Calculated properties

rhombohedral LiF2H (space group No. 166), Cd_Li, 1 in 16 | BLYP | computed largest spacing between adjacent energy levels near the Fermi level: 4.735 eV | computed E_gap (HOMO-LUMO): 0.264 eV